Calculated properties

compound, space group, system, theory, remark, formation energy [eV per atom], observed
TaPt₂S₂Se₄, Cm, "2D form, layer count 1", HSE06+D3(BJ), doubtful: it includes the strain energy of another functional's geometry, -0.42, -
Au₂In₃, P3̄m1, -, vdW-DF-cx, doubtful: it includes the strain energy of another functional's geometry, -0.15, -
Sb2STe2, P2/m, "sheet, 1 layer", r²SCAN+D3(BJ), -, -0.10, -
K₂UBr₆, Fm3̄m, -, DFT-PBEsol, -, -1.60, -
Ca2Ga6SiGe, Amm2, -, AM05, doubtful: it includes the strain energy of another functional's geometry, -0.32, -
Nb₅Pd₄As₄, I4/m, -, MACE-MPA-0 (machine-learned potential), -, -0.53, -
VCr, Fd3̄m, -, DFT-r2SCAN, -, 0.08, -
Ta₃Ge₂, P4/mbm, -, optPBE-vdW, doubtful: it includes the strain energy of another functional's geometry, -0.21, -
Y₂ScGaN₄, C2/m, -, DFT-PBEsol, -, -1.37, -
Fe₂PdPtTe₈, C2/m, -, DFT-PBEsol, doubtful, -0.25, -
Ti₄CoAg, P4/mmm, -, DFT-HSE06, doubtful: it includes the strain energy of another functional's geometry, -0.19, -
W₂B₃, Imm2, -, DFT-PBEsol, -, -0.35, -
Y₂OBr₂, C2/m, "2D form, layer count 1", rVV10, -, -2.43, -
Co₄Zn, I4/m, -, OFR2, doubtful: it includes the strain energy of another functional's geometry, 0.04, -
ZrTi₂Co₂Si₃, Cmcm, -, r²SCAN+rVV10, doubtful: it includes the strain energy of another functional's geometry, -0.79, -
GeSSe, Pmm2, -, MS1, doubtful: it includes the strain energy of another functional's geometry, -0.25, -
VPd7, I4/mmm, -, SevenNet-l3i5 (machine-learned potential), -, -0.16, -
BaCuO4, P-1, -, DFT-r2SCAN, -, -1.30, -
LiCN (lithium cyanide), Pnma, -, PET-OMat-S+D3(BJ) (machine-learned potential), -, -0.33, formation enthalpy = -121 kJ/mol
KSrBr3, R-3, -, DFT-HSE06, -, -2.20, -
TiTa2Ru4Al, P4/mmm, -, DFT-r2SCAN, -, -0.68, -
MgLaCu₂Ga₂, P3̄m1, -, BLYP, doubtful: it includes the strain energy of another functional's geometry, -0.35, -
HfW2TiO8, Imm2, -, BEEF-vdW, doubtful: it includes the strain energy of another functional's geometry, -2.48, -
V₃CoNi₂, P4/mmm, -, r²SCAN+rVV10, -, -0.14, -
ZnWSe₄, Pnc2, -, DFT-r2SCAN, -, -0.25, -
GaB₄As₅, Imm2, -, PBEsol+D3(BJ), doubtful: it includes the strain energy of another functional's geometry, 0.02, -
Hf₆MnAsP, P6̄, -, DFT (LDA), doubtful: it includes the strain energy of another functional's geometry, -0.71, -
Au4In, I4/m, -, PET-OMat-S (machine-learned potential), -, -0.11, -
Cd3Hg3S2Se4, P1, -, BLYP, doubtful: it includes the strain energy of another functional's geometry, -0.47, -
La3LuO4Bi4S8, I4mm, -, rev-vdW-DF2, -, -1.90, -
Ge₂Si₇C, R3m, -, DFT-r2SCAN, -, 0.21, -
Fe2Pd3Pt3, Fmmm, -, DFT-HSE06, not the ground state; doubtful: it includes the strain energy of another functional's geometry, -0.41, -